PBEsol predicts that Ga₃AlP₃As (space group R3m) has a lowest ω_opt(Γ) (< 0 if imaginary) of 61.69 cm^-1. PET-OMAD-S (machine-learned potential) gives Zr₂B (space group R3̄m) a lowest ω_opt(Γ) (< 0 if imaginary) of 46.51 cm^-1. PET-OMat-S (machine-learned potential) predicts that InCdPTe (space group R3m) has a lowest ω_opt(Γ) (< 0 if imaginary) of 34.30 cm^-1. PET-OMAD-S (machine-learned potential) gives PtIr₃Si₄ (space group P4/mmm) a lowest ω_opt(Γ) (< 0 if imaginary) of 26.83 cm^-1. HSE06 predicts that AlGa₃N₂P₂ (space group P3m1) (remark: doubtful: differences from other cells or methods may come from unequal k-meshes, smearings or other settings) has a lowest ω_opt(Γ) (< 0 if imaginary) of 68.96 cm^-1. r²SCAN predicts that FrAlTe2 (space group P63/mmc) has a lowest ω_opt(Γ) (< 0 if imaginary) of 28.16 cm^-1, an average high-frequency dielectric constant of 7.342 and a static refractive index n(0) averaged over directions of 2.710. HSE06 predicts that Au₄Sc (space group I4/m) has a lowest ω_opt(Γ) (< 0 if imaginary) of 75.18 cm^-1. PBEsol gives Ga₂CaO₄ (space group P2₁/m) a lowest ω_opt(Γ) (< 0 if imaginary) of 121.3 cm^-1, an average high-frequency dielectric constant of 3.925 and a static refractive index n(0) averaged over directions of 1.981. Experiment gives Ga2CaO4 (phase not stated) a refractive index of 1.751 (at 589 nm, least principal value).